Calculated properties

crystal	symmetry	system	theory	remark	result	experiment
ZnTa2O6	C2/m	at 20 GPa	GW (G0W0 from PBEsol)	-	calculated minimum direct band gap 5.198 eV	ZnTa2O6 (Pbcn) at ambient pressure: band gap 4.36 eV
tetragonal hafnium oxide	-	ε_biax = -3.6% in the (001) plane	HSE06@PBE	-	calculated E_g 6.37 eV	unstrained HfO2 (phase not stated): band gap 5.8 eV (approximate value)
stannite CdCu2SiTe4	-	uniaxial strain ∥ [110]: +2.4%, transverse dimensions constant	DFT (PBEsol)	-	average nearest-neighbor distance 2.599 angstrom; shortest bond length from Si to its first coordination sphere 2.567 angstrom; longest Si bond length in the first coordination shell 2.575 angstrom	-
HfAl2CaO6	#123	cell parameters taken from SrAl2HfO6	DFT (r2SCAN)	-	average nearest-neighbor distance 1.978 angstrom; mean bond length between the Ca site and its 12 nearest neighbours 2.709 angstrom	-
Sn5Ge7	P3	-	GFN1-xTB (tight binding)	without LO-TO splitting	top zone-centre optical mode 248 cm^-1	-
Na3PS2Se2	P21	-	MACE-MPA-0 (machine-learned potential)	-	bulk modulus B 20 GPa	-
bismuth antimonide	#160	-	hybrid DFT (HSE06)	-	calculated minimum direct band gap 0.596 eV	-
3R-molybdenum disulfide	-	uniaxial strain ∥ [11-20]: +2.4%, transverse dimensions constant	DFT (PBE)	-	calculated E_g 0.76 eV	-